DFT (r2SCAN) gives the (1 1 0) surface of pyrochlore Sc₂Mn₂O₇ (remark: may be polar) a surface energy of 1.7 J/m2. DFT (r2SCAN) predicts that Cu₂NiH (P4/nmm) has a density of 8.78 g/cm³, an energy above competing phases of 1 meV/atom, a cohesive energy of 3.69 eV/atom and a states at Fermi level of 0.28 per eV per atom. r2SCAN+rVV10 predicts that the (0 0 1) surface of AlZn₅La₂ (Amm2) has a surface energy of 1.2 J/m2. DFT (PBEsol) predicts that a Ni interstitial in Zr₄HfC₅ (I4/mmm) has a binding energy of one added Ni atom of -4.33 eV, a volume that one added Ni atom takes up of 15.0 Å³ and a change of the cell's net moment with one Ni atom added of 0.00 μB. DFT (PBEsol) predicts that Nb₂TaC₃ (C2/m) has a shear modulus of 222 GPa and a Young's modulus of 544 GPa. r2SCAN+rVV10 gives 2H-vanadium diselenide a barrier to sliding of 1.48 meV/Å² and a barrier to sliding, at the harder gap if there are two of 1.48 meV/Å². hybrid DFT (HSE06) gives Ga₈O₁₈B₄ (Cm) a formation energy of -2.1 eV/atom. DFT (r2SCAN) predicts that the (011̄8) surface of AlCdSbS (R3m) has a surface energy of 0.6 J/m2. DFT (r2SCAN) gives the (1 1 2̄) surface of BiYCaSrO₆ (P1̄) a surface energy of 1.2 J/m2. optB86b-vdW predicts that In₂Hg₂Te (R3̄m) has a volume of 29 Å³/atom. hybrid DFT (HSE06) gives In₄CdAs₄Se (R3m) a formation energy of -0.4 eV/atom. the study of doping limits (r2SCAN+rVV10, against HSE06's band edges) predicts that CdEr₂S₄ spinel has a n-type doping limit below the conduction-band bottom of -0.74 eV and a p-type doping limit above the valence-band top of 0.38 eV. hybrid DFT (HSE06) gives AgPtPS2 (Cmc21) a volume of 18 Å³/atom. DFT (r2SCAN) predicts that Pt₂Hf₃Mg (Fd3̄m) has a shear modulus of 48 GPa and a Young's modulus of 127 GPa. DFT (r2SCAN) gives Mg₇SiN₆ (Ibam) a volume of 11 Å³/atom. DFT (r2SCAN) predicts that the (0001) surface of PtAg2 (P-3m1) has a work function of 4.7 eV. DFT (r2SCAN) predicts that SnIn₂MgN₄ (I4̄2m) has a calculated band gap of 0.7 eV. DFT (r2SCAN) gives GaPd₃Li₄ (Im3̄m) a volume of 13 Å³/atom. HSE06, intrinsic part, bands filled at 300 K gives GaHf₂Sb₃ (P4̄m2) a spin Hall conductivity in HSE06 of -61 ħ/e S/cm and a spin Hall conductivity in HSE06 with the spin along its own flow of 90 ħ/e S/cm. a learned potential, on slabs that it relaxed and DFT didn't gives CdCuAgSiSe₄ (Pc) a mean surface energy of the equilibrium shape, from slabs that a learned potential relaxed and DFT didn't of 0.41 J/m², a share of the equilibrium shape on its main form of face, from slabs that a learned potential relaxed and DFT didn't of 42 %, a flatness of the equilibrium shape, from slabs that a learned potential relaxed and DFT didn't of 1.543, an elongation of the equilibrium shape, from slabs that a learned potential relaxed and DFT didn't of 1.44 and a sphericity of the equilibrium shape, from slabs that a learned potential relaxed and DFT didn't of 0.85. DFT (r2SCAN) gives Ga₆Zr₅Hf₅ (Amm2) a volume of 20 Å³/atom. In experiments on Ca2SnO4 (Pbam), the band gap is 5.05 eV. GW (G0W0@r2SCAN) gives Ca₂SnO₄ (calcium orthostannate) (Pbam) (start: r²SCAN) a calculated band gap of 5.2 eV. r2SCAN+rVV10 gives NiZnSi₂O₆ (C2/c) a formation energy of -2.4 eV/atom. DFT (r2SCAN) gives the (0 1 0) surface of Ba₇VO₁₆ (Cm) an ionization energy of 4.5 eV.